Simulation summary

La<sub>5</sub>GaSe<sub>4</sub> (I4/m)
functional: r2SCAN
density of states within about 0.4 eV of the Fermi level: 0.453 states/eV per atom

MnBiO4 (Cmmm), Mg substituting for Mn, 1 in 4
functional: PBEsol
substitution energy: -1.22 eV

A15 Mo<sub>3</sub>Ir, Ta substitutional on Mo, with 4.17% tantalum
functional: PBEsol
remark: doubtful: the cells may differ in a second way, such as a distortion that only some of them made, so their differences needn't come from the stated change
density of states within about 0.4 eV of the Fermi level: 1.052 states/eV per atom

Mo<sub>3</sub>S<sub>3</sub>SeTe<sub>2</sub> (Cm), sheet, 1 monolayer
functional: HSE12s
theoretical smallest direct gap: 1.868 eV
hole mass (harmonic mean over directions): 0.697 m_e

CsPbAs (R3m), (010) surface, t<sub>film</sub> = 6.5 Å
functional: SG4
remark: doubtful: it includes the strain energy of another functional's geometry
surface energy: 0.27 J/m2

V<sub>3</sub>B<sub>3</sub>C (Cmcm), (001) surface, t<sub>film</sub> = 7.4 Å
functional: r2SCAN
density of states within about 0.2 eV of the Fermi level: 0.511 states/eV per atom

CaGeO<sub>3</sub> (R-3), neutral Ge vacancy, 40-atom supercell
functional: r2SCAN
mean outward shift of the defect site's first shell of neighbours: 0.282 Å
largest shift of a host atom: 0.397 Å

Cs<sub>4</sub>HBr<sub>3</sub> (Cmmm)
functional: r2SCAN
theoretical widest gap near the Fermi level: 3.572 eV
theoretical gap between filled and empty levels: 3.572 eV

Al<sub>3</sub>PAs<sub>2</sub> (C2), (100) surface, t<sub>film</sub> = 11.9 Å
functional: HISS
theoretical band gap: 2.03 eV

Rh<sub>2</sub>Pt (Pnma), (100) surface, t<sub>film</sub> = 10.8 Å
functional: r2SCAN
mean distance to the nearest neighbour: 2.624 Å
distance between the film's outermost nuclei: 9.248 Å
shortest distance between two atoms: 2.577 Å

CsYZnSe<sub>3</sub> (Cmcm), Sb substitutional on Se (4-fold site), 1 out of 18
functional: PET-OMat-S (machine-learned potential)
substitution energy: 2.57 eV

Zr<sub>2</sub>Ru<sub>3</sub>PdSi<sub>3</sub> (Amm2), neutral Si vacancy (next to 1 Pd, 6 Ru and 2 Zr), 36 atoms per supercell, pure elements as reference
functional: PBEsol
defect formation energy: 2.46 eV